DFT results

Formula  Symmetry  Theory  Result
Li₅Mn₂CrTi₂O₁₀  C2/m  r²SCAN+U  volume 9.6 Å3/atom
CuInTe2  Pna21  r²SCAN+rVV10  net magnetization 0.00 Bohr magnetons per atom
PtO(SeO4)  P21/c  r²SCAN+rVV10  theoretical density 6.68 g/cm³; energy relative to competing phases 94 meV atom⁻¹; cohesive energy 3.84 eV/atom
BaSnNbN3  I4mm  DFT-r2SCAN  net magnetization 0.00 Bohr magnetons per atom